Relaxed structures from a DFT study of a free-standing 0.45 nm diameter [001] nanowire of Pt2Si (I4/mmm); 6 atoms per repeat

They can include metastable forms, forms that only their symmetry keeps from distorting, and reference structures, such as a clean host or a free molecule. Many lattices were held, and may come from another functional.

A wire (4 Pt and 2 Si atoms), relaxed in PBEsol:
6
Lattice="5.9613 0 0 0 13.8 0 0 -6.9 11.9512" pbc="T F F"
Pt 1.388 2.192 4.834
Pt 4.584 2.192 4.834
Si 2.986 3.375 5.918
Si 0.005 3.526 6.033
Pt 1.603 4.708 7.117
Pt 4.368 4.708 7.117

A wire (4 Pt and 2 Si atoms), relaxed in r2SCAN:
6
Lattice="5.9613 0 0 0 13.8 0 0 -6.9 11.9512" pbc="T F F"
Pt 1.442 2.193 4.835
Pt 4.53 2.192 4.835
Si 2.986 3.415 5.945
Si 0.005 3.485 6.006
Pt 1.549 4.708 7.116
Pt 4.423 4.708 7.116
